Calculations on a (001)-oriented surface of AlW2 [P4_2/mnm] with the study of adsorption in BEEF-vdW (on RPBE's structures) yield a BEEF-vdW ensemble spread of the H* binding energy of 0.06 eV.